Calculated properties

formula & symmetry & method & ΔHf [eV per atom] & experiment \\
\hline
Au2K3F9 & C2/m & PBEsol & -1.9 & - \\
PrSi2 & I41/amd & r2SCAN & -0.6 & PrSi2 (phase not stated): formation enthalpy = -184.5 kJ/mol \\